First-principles data

3C-SiC in F-43m, no. 216, substitutional Zn on the Si site (Zn_Si), charge q = 0, 2S = 2, n_def = 1×10²⁰ cm⁻³ | HSE06 (partly with r²SCAN force constants) + T-matrix and Boltzmann transport (remark: the same calculation in r2SCAN missed its lab check; leaves out scattering by the defect's spin or reorientation; rough, as its spin state depends on the k-points) | mean phonon-defect scattering rate from the mass change alone (2 THz): 0.13 ns⁻¹ | mean phonon-defect scattering rate from the mass change alone (3 THz): 0.81 ns⁻¹ | mean phonon-defect scattering rate from the mass change alone (4 THz): 3.6 ns⁻¹ | mean phonon-defect scattering rate from the mass change alone (6 THz): 56 ns⁻¹ | mean phonon-defect scattering rate from the mass change alone (8 THz): 120 ns⁻¹ | mean phonon-defect scattering rate from the mass change alone (12 THz): 47 ns⁻¹